DFT results

hexagonal ScRuSi; r²SCAN; volume 15 Å³/atom
tetragonal GeS2 (germanium disulfide) in P42/nmc; r²SCAN; calculated band gap 1.5 eV [experiment: GeS2 (amorphous): optical gap 3.2 eV (298 K, approximate)]
α-Sr2CrO4 in I4/mmm; r2SCANh; formation energy -2.8 eV/atom
(001)-oriented orthorhombic CuNiGeO4 surface in Imma; r2SCAN+U (remark: may be polar); surface energy 1.3 J/m2
orthorhombic PdSnGe in Pmn21; r²SCAN; magnetic moment 0.0 μB/atom
monoclinic CuMg4V2O10 in C2/m; HSE06; density 3.81 g/cm³; energy above competing phases 78 meV/atom
Cu2CdSnTe3Se in Cm; r2SCAN+rVV10; density 6.02 g/cm³; energy above competing phases 25 meV/atom; cohesive energy 3.19 eV/atom
LaGa2P3 in I-4m2; r2SCAN+rVV10; calculated least direct gap 0.84 eV
La3Ru7 in R-3m; r²SCAN; magnetic moment 0.0 μB/atom
LuTaRu4Sn2 in I41/amd; r²SCAN; shear modulus 115 GPa; Young's modulus 292 GPa
monoclinic BeSnN2 in P21; r2SCAN+rVV10; density 5.78 g/cm³; cohesive energy 4.72 eV/atom
cubic Hg4PoTe3 in P-43m; r2SCAN+rVV10; density 8.14 g/cm³; energy above competing phases 9 meV/atom; cohesive energy 1.74 eV/atom; states at Fermi level 0.01 per eV per atom
monoclinic NaCa5Ni4O12 in C2; r2SCAN+U (remark: the magnetic order is undecided); largest atomic moment 1.68 μB; magnetisation 0.14 T; lead of parallel spins over the best other order 0.0 meV per magnetic atom
cubic Pd3TiS4 in Pm-3n; GGA-PBEsol; formation energy -0.5 eV/atom
orthorhombic Li2NiN in Cmcm; GGA-PBEsol; volume 10 Å³/atom
Ni2Fe2O3(TeO3)2 in P321; r2SCAN+U+rVV10; largest atomic moment 3.88 μB; magnetisation 0.00 T; lead of parallel spins over the best other order -127 meV per magnetic atom
Zr2CrAg in P4/nmm; r²SCAN; magnetic moment 0.0 μB/atom
orthorhombic CuCdFeSnO5 in Pmn21; r2SCAN+U; largest atomic moment 3.84 μB; magnetisation 0.00 T; lead of parallel spins over the best other order -176 meV per magnetic atom
Fe5Co2Al7 in Cmmm; r²SCAN; formation energy -0.3 eV/atom
cubic NaCuMn3Se4 in P-43m; r²SCAN; formation energy -0.9 eV/atom
tetragonal Zr2VSi in P4/n; r²SCAN; largest atomic moment 1.93 μB; magnetisation 0.00 T; size of the spin polarisation at Fermi level 0.00 %; lead of parallel spins over the best other order -55 meV per magnetic atom
tetragonal Co3Be in P4/mmm; r²SCAN; volume 10 Å³/atom
trigonal Cr2SiOSe4 in P3m1; r2SCAN+rVV10; formation energy -1.1 eV/atom
monoclinic Ca2AgTaO6 in P21/m; HSE06; calculated band gap 1.7 eV
Li3FeO4 in Pmn21; r2SCAN+U; shear modulus 15 GPa; Young's modulus 43 GPa
Ti4GaN2 in Cmcm; r²SCAN; shear modulus 121 GPa; Young's modulus 300 GPa
Ni3Mn9O16 in P1; r2SCAN+U; density 5.10 g/cm³; energy above competing phases 13 meV/atom
monoclinic Ga3Bi5 in P21/m; r2SCAN+rVV10; volume 29 Å³/atom
KZnSb in P63/mmc; r2SCAN+rVV10; magnetic moment 0.0 μB/atom
Y2Fe3Si4 in Cmcm; r²SCAN; formation energy -0.6 eV/atom
hexagonal InAsSe3 in P63mc; r2SCAN+rVV10; magnetic moment 0.0 μB/atom
rhombohedral LiInGeAs in R-3m; r2SCAN+rVV10; formation energy -0.4 eV/atom